First-principles data

Compound; Space group; Theory; Remark; Result
orthorhombic SrMgZn2HF7; Amm2; DFT (r2SCAN); -; "hole effective mass mh* harmonically averaged over directions 1.742 mₑ; maximum zone-centre vibrational frequency of the computational cell 1299 cm-1"
hexagonal Ba2SrZr3O9; P63/mmc; DFT (r2SCAN); -; "hole effective mass mh* harmonically averaged over directions 1.700 mₑ; maximum zone-centre vibrational frequency of the computational cell 841.1 cm-1"
monoclinic BiSbSeTe2; P2/m; HSE06+D3(BJ); doubtful: the gap is so narrow that the bands may be inverted; hole effective mass mh* harmonically averaged over directions 0.053 mₑ
monoclinic Mg2Cd2TeS3; Pm; hybrid DFT (HSE06); -; hole effective mass mh* harmonically averaged over directions 0.392 mₑ